DFT results

4H-zinc(II) selenide, (10-10)-oriented surface, d_slab = 3.5 Å
functional: PET-OMat-S (machine-learned potential)
surface energy σ: 0.23 J m-2
expt.: ZnSe (F-43m): surface energy 0.6 J/m² ((110) face, fracture energy, fracture experiments)

rhombohedral Al2SeS (R3m), two-dimensional crystal, number of layers: 2
functional: HSE06@PBE
calculated bandgap: 2.43 eV

monoclinic In3AlGa2P3As3 (Cm)
functional: PET-OMAD-S (machine-learned potential)
compression modulus: 64 GPa

MoCrO4 (Cmmm), (100) surface, 9.7 Å film
functional: DFT-PBE
remark: not the ground state
magnetic moment per atom: 0.45 μB per atom

orthorhombic InGa3P2Sb2 (Fmm2)
functional: PBE+D3(BJ)
excess enthalpy over a mechanical mixture of P-4m2 In2PSb and P-4m2 Ga2PSb: 8.182 meV/atom

orthorhombic Ni3AgZn4 (Cmmm), (010)-oriented surface, d_slab = 18.0 Å
functional: DFT-PBE
remark: doubtful: it includes the strain energy of another functional's geometry
surface energy σ: 1.63 J m-2

monoclinic Rh3Co2Al5 (C2/m), (100)-oriented surface, d_slab = 18.0 Å
functional: DFT-PBE
density of states within about 0.2 eV of the Fermi energy: 0.400 states/eV per atom

trigonal Li3Al2GaO6 (P31m), (10-10)-oriented surface, d_slab = 4.6 Å
functional: PW91
ionization energy: 6.08 eV